Simulation summary

clean Ga-adatom GaN(000-1)-(2×2) surface, reaction NH3(g) → NH2* + H* (dissociative adsorption; NH2 goes to the Ga adatom and H to the N rest atom) at an adatom and the nearest rest atom (bare Ga and bare N), 1.05 nm² supercell
functional: r2SCAN+rVV10
d(N–Ga) at the TS (bond formed): 2.02 angstrom
d(H–N) at the TS (bond formed): 1.44 angstrom
TS bond length of the N–H bond that is cleaved: 1.27 angstrom
lower bound on ν‡ (imaginary mode, absolute value): 1187 1/cm